Calculations on GeMnSc (#157) with r2SCAN+rVV10 yield a N(E) within ~0.4 eV of E<sub>F</sub> of 0.639 states/eV per atom, a spin polarization near the Fermi level of -34.06 % and a maximum local spin moment of 3.785 Bohr magnetons.
Calculations on Au<sub>8</sub>Ni (#139) with DFT (PBEsol) yield a lowest zone-centre optic mode frequency (negative when imaginary) of 62.70 cm⁻¹.